Calculated properties

rev-vdW-DF2//r2SCAN+rVV10 predicts that the reaction O-SiMe3* + NH2 → O-SiMe2(CH2)* + NH3 (hydrogen abstraction by a radical; following O-H* + SiMe3(NMe2) → O-SiMe3* + HNMe2; the grafted Si is bonded to one O of the surface) on α-cristobalite SiO2(101) surface with a single-silanol density of 4.9 nm⁻² (1.63 nm² supercell) (remark: not checked against measurements; depends on whether the radical takes a hydrogen bond) has an activation energy with respect to the adsorbed reactant of 0.49 eV, an ETS − E(separated reactants) of 0.03 eV and a reverse barrier from the adsorbed products of 0.58 eV.

HSE predicts that antimony at the tantalum position in orthorhombic SBT (Cmc21, no. 36) (remark: this charge state isn't settled) has a closest antimony–oxygen distance, charge state +2 of 1.88 Å, an off-center distance of the Sb dopant, charge state +2 of 0.27 Å, a closest antimony–oxygen distance, charge state 0 of 1.93 Å, an off-center distance of the Sb dopant, charge state 0 of 0.04 Å, a closest antimony–oxygen distance, charge state -2 of 2.02 Å and an off-center distance of the Sb dopant, charge state -2 of 0.16 Å.

harmonic transition-state theory on optB88-vdW//rev-vdW-DF2 gives the reaction COOH* → CO* + OH* on N-terminated ε-TaN(10-11) (remark: the same calculation in rev-vdW-DF2 missed its lab check on barriers) a log10 kf(200 °C) in s⁻¹ of 7.4, a log10 kf(300 °C) in s⁻¹ of 8.5, a log10 kf(400 °C) in s⁻¹ of 9.2 and a base-10 logarithm of the per-site reverse rate constant in s⁻¹ at 300 °C and unit coverages of -1.0.

HISS predicts that a Ga vacancy with added H near the interface of amorphous SiO2 on amorphous InGaZnO4 (model 2) (2.4 angstroms inside the InGaZnO4 (amorphous) from interface 1) (remark: one site in one model; the defect moves or rebonds away from this site; includes a wider rearrangement of the stack; not checked against measurements) has an E_bind of H (isolated-atom reference, positive = stable against loss of the atom), same charge 0 with and without the atom of 4.48 eV and an energy released on binding a free H atom, with the Fermi level at the conduction-band minimum of amorphous InGaZnO4 of 3.27 eV.

PBEsol + Landauer transport gives Co at the Σ11 (113)[1-10] symmetric tilt grain boundary in fcc Rh (substituting for Rh, 8.35 solute atoms per nm²) (remark: the same calculation in r2SCAN missed its lab check on pure metals' clean boundaries; what a magnetic solute adds depends strongly on the functional; may not be converged) a RA of the spin-up channel alone of 0.676 fΩ m² and a RA_↓ of 0.716 fΩ m².

GGA-PBEsol gives rs-AlN with 12.5 cation% Mg and 12.5 cation% Ti (cell and ions relaxed to zero stress, single Al36Mg6Ti6N48 SQS cell) (remark: not checked against measurements) an a-axis length of 4.104 Å.

r2SCAN+rVV10 gives tetragonal (P42/nmc) HfO2 with Si on 3.12% of the cation sites and uncompensated vacancies on 1.56% of the O sites (stress-free, one quasi-random Hf31SiO63 cell) (remark: the cell is held, and may deform if free) an effective infrared-active mode frequency of 167 1/cm.

DFT-LDA gives wurtzite GaN doped with 50% Sc on the cation sites (film orientation (0001), -3% biaxial strain, Ga24Sc24N48 simulation cell, one quasi-random structure) (remark: not checked against measurements) a longitudinal wave velocity along the c axis at constant electric displacement of 7.05 km s⁻¹.

r2SCAN + Boltzmann transport with a constant mean free path predicts that YNi2Al3 (P6/mmm, no. 191) (r²SCAN geometry) (remark: not checked against measurements) has a [ρ(B) − ρ(0)]/ρ(0) (orbital, B ⊥ J, mean of three axes, Bλ = 100 T nm) of 6.3 %, a [ρ(B) − ρ(0)]/ρ(0) (orbital, B ⊥ J, mean of three axes, Bλ = 1000 T nm) of 100 %, an orbital Δρ∥/ρ0 averaged over three axes at Bℓ = 100 T·nm of 2.8 % and an orbital Δρ∥/ρ0 averaged over three axes at Bℓ = 1000 T·nm of 32 %.

r2SCAN + T-matrix gives interstitial nitrogen in diamond cubic elemental silicon (charge state +1) (remark: not checked against measurements; rough, as an atom is too loosely held to be harmonic) a phonon-scattering resonance frequency f_res of 2.1 THz.

r²SCAN predicts that a pair made of germanium at the yttrium position and nitrogen at the oxygen position in cubic yttrium(III) oxide (charge +4, C1 symmetry, local vibrational mode: the 4th highest of 4 found about its light atoms) (remark: may lie within the host's longitudinal optical band) has a fraction of the mode's kinetic energy localized on the defect's N atom of 0.69, a fraction of the mode's kinetic energy on one O atom 1.48 Å from the defect N atom of 0.10, a kinetic energy distribution (KED) fraction for one germanium atom 1.89 Å from the defect's nitrogen of 0.07, a fraction of the mode's kinetic energy on one O atom 1.45 Å from the defect N atom of 0.03 and an angle between ⟨110⟩ and the displacement of the defect N atom of 12 °.

r²SCAN predicts that an ordered alloy formed by replacing 1 out of every 4 As atoms with Sb in GaAs (gallium(III) arsenide) (F-43m, no. 216) (neutral Ga4As3Sb supercell, space group P-43m, (111)[11-2] shear, all other stress components relaxed) has a length of the most stretched Ga–As bond at 17.5% shear strain of 2.528 Å, a length of the most stretched Ga–As bond at 21% shear strain of 2.538 Å, a length of the most stretched Ga–As bond at 24.5% shear strain of 2.545 Å, a length of the most stretched Ga–As bond at 28% shear strain of 2.552 Å, a length of the most stretched Ga–As bond at 31.5% shear strain of 2.557 Å and a length of the most stretched Ga–As bond at 35% shear strain of 2.565 Å.